First-principles data

crystal & symmetry & case & method & remark & result \\
\hline
ruthenium monosilicide & Pm-3m & Rh_{Si} & optB86b-vdW on r²SCAN geometries & not checked against measurements & heat of solution of rhodium (references: bulk Rh and bulk Si) 1.97 eV \\
iridium oxide & P4_2/mnm & Ga_{Ir}, element-rich limits at μi = μi(pure element) or where a vacancy formation energy reaches zero, other compounds neglected & PBEsol on r²SCAN geometries & not checked against measurements & heat of solution of bulk gallium at the Ir-rich limit -2.65 eV; heat of solution of bulk gallium at the O-rich limit -5.30 eV \\
non-crystalline GeS2 & - & one CO molecule, lowest-energy solute site in one amorphous cell, centred 3.3 Å from the nearest atom of the solute-free host, minimum solute–host separation r(C–S) = 3.17 Å & PBE0-D3(BJ) on r²SCAN+rVV10 geometries & not checked against measurements; a learned potential made the glass & solution energy (relative to the free gas, negative if bound) -0.28 eV \\
zirconium diboride & P6/mmm & Ga_{B}, element-rich limits at μi = μi(pure element) or where a vacancy formation energy reaches zero, other compounds neglected & RPBE on r²SCAN geometries & not checked against measurements; may not be converged with the cell's size & heat of solution of bulk gallium at the Zr-rich limit 1.48 eV; heat of solution of bulk gallium at the B-rich limit 2.98 eV \\
RhSi & Pnma & Mn on Si's site, rich limits set by the pure elements or spontaneous vacancies, ignoring other compounds & DFT (r2SCAN) & not checked against measurements & heat of solution of bulk manganese at the Rh-rich limit 0.26 eV; heat of solution of bulk manganese at the Si-rich limit 1.95 eV \\
iridium monosilicide & Pnma & Bi_{Si}, element-rich limits at μi = μi(pure element) or where a vacancy formation energy reaches zero, other compounds neglected & optB86b-vdW on r²SCAN geometries & not checked against measurements & heat of solution of bulk bismuth at the Ir-rich limit 1.39 eV; heat of solution of bulk bismuth at the Si-rich limit 2.68 eV \\
titanium & P6$_{3}$/mmc & K at a substitutional site & optB86b-vdW on r²SCAN geometries & not checked against measurements & solution energy of K relative to bulk K 4.36 eV \\
Nb4N3 & I4/mmm & Bi_{Nb}, lowest-energy inequivalent site & optB86b-vdW on r²SCAN geometries & not checked against measurements & heat of solution of bismuth (references: bulk Bi and bulk Nb) 5.76 eV \\
niobium trialuminide & I4/mmm & P_{i}, lowest-energy site, P coordinated by 5 Al and 3 Nb, host Al atoms pushed off their lattice sites, referenced to P2 gas & RPBE on rescaled r²SCAN geometries & not checked against measurements & E_sol (no ZPE) 3.21 eV; impurity solution energy after r2SCAN zero-point correction 3.26 eV \\
an extra Ni atom in porous organosilicate glass (SiCOH) with two methyl groups to three Si & - & charge -1, Fermi level at mid-gap, mean over cells' lowest sites & DFT (r2SCAN) & not checked against measurements; the glass is a bond-switching model & solution energy relative to bulk Ni 4.94 eV; dissolution energy with respect to a free Ni atom 0.35 eV \\
interstitial La atom in densified a-SiO2 & - & +2 charge state, Fermi level at the middle of the gap, averaged over supercells using the most stable site in each & DD-PBE0 on r²SCAN geometries & not checked against measurements; the glass is a bond-switching model & dissolution energy with respect to a free La atom -5.51 eV \\
tantalum & P4_2/mnm & Be_{i} & optB86b-vdW on r²SCAN geometries & not checked against measurements & solution energy of Be relative to bulk Be 1.41 eV \\
Ti2AlC & P6_3/mmc & F bound to the Al vacancy, F neighboring 3 Ti, incl. Al vacancy formation, μ_F from HF with H2 as product, μ_Al from pure Al & DFT (r2SCAN) & not checked against measurements & E_sol (no ZPE) 0.88 eV; E_sol (with ZPE) 0.82 eV \\
Ta2AlC & P63/mmc & B trapped at a vacancy of Ta, B next to 2 Al and 4 Ta, one Al atom moved from its own site to a site of Ta, including the vacancy's formation, B taken from B2H6 with release of H2, removed Ta referred to the pure element & r²SCAN+rVV10 on rescaled r²SCAN geometries & not checked against measurements; a site further from the vacancy may bind it more & E_sol (no ZPE) 4.26 eV; impurity solution energy after r2SCAN zero-point correction 3.87 eV \\
zirconium disilicide & Cmcm & Mo_{Si}, most favorable crystallographically distinct site, rich conditions limited only by the pure elements or spontaneous vacancies, no other intermetallics or compounds included & DFT (r2SCAN) & not checked against measurements & heat of solution of bulk molybdenum at the Zr-rich limit 1.02 eV; heat of solution of bulk molybdenum at the Si-rich limit 1.81 eV \\
an extra Si atom in amorphous Ni50Zr50 & - & relaxed from the largest voids, mean over sites & RPBE on r²SCAN geometries & not checked against measurements; a learned potential made the glass & solution energy relative to bulk Si -1.19 eV; E_sol(TS) of the lowest-barrier hop, ref. bulk Si -0.46 eV \\
Ti2CN & I4_1/amd & Ge_{i}, alloy with an ordered atomic arrangement & DFT (r2SCAN) & not checked against measurements; it pushes an atom of N off its site & solution energy of Ge relative to bulk Ge 9.02 eV \\
copper dialuminide & I4/mcm & Nb_{Al}, element-rich limits at μi = μi(pure element) or where a vacancy formation energy reaches zero, other compounds neglected & RPBE on r²SCAN geometries & not checked against measurements & heat of solution of bulk niobium at the Cu-rich limit 0.02 eV; heat of solution of bulk niobium at the Al-rich limit 0.25 eV \\
interstitial Mo in amorphous ZrO2 & - & +1 charge state, Fermi level at the middle of the gap, averaged over supercells using the most stable site in each & DFT (r2SCAN) & not checked against measurements; a learned potential made the glass; charge or spin leaves the guest in some cells & solution energy relative to bulk Mo 1.83 eV; dissolution energy with respect to a free Mo atom -3.79 eV \\
MoP & P-6m2 & Hf on Mo's site, rich limits set by the pure elements or spontaneous vacancies, ignoring other compounds & DFT (r2SCAN) & not checked against measurements & heat of solution of bulk hafnium at the Mo-rich limit -0.65 eV; heat of solution of bulk hafnium at the P-rich limit -2.06 eV \\
vanadium aluminum carbide & P6_3/mmc & Cl bound to the V vacancy, Cl adjacent to 3 V, after one lattice Al hops into the V vacancy, counting the cost of creating the vacancy, HCl as Cl source with H2 evolved, pure V as sink for the removed atom & PBEsol on rescaled r²SCAN geometries & not checked against measurements & E_sol (no ZPE) 3.98 eV; impurity solution energy after r2SCAN zero-point correction 3.98 eV \\
Ta4N5 & I4/m & interstitial Y & PBEsol on r²SCAN geometries & not checked against measurements & solution energy of Y relative to bulk Y -0.29 eV \\
interstitial Mg in H-free amorphous SiOC at 9% C & - & +2 charge state, Fermi level at the middle of the gap, averaged over supercells using the most stable site in each & DFT (r2SCAN) & not checked against measurements; the glass is a bond-switching model & solution energy relative to bulk Mg 0.00 eV; dissolution energy with respect to a free Mg atom -1.71 eV \\
IrAl & Pm-3m & iridium-site vanadium & optB86b-vdW on r²SCAN geometries & not checked against measurements & heat of solution of vanadium (references: bulk V and bulk Ir) 1.31 eV \\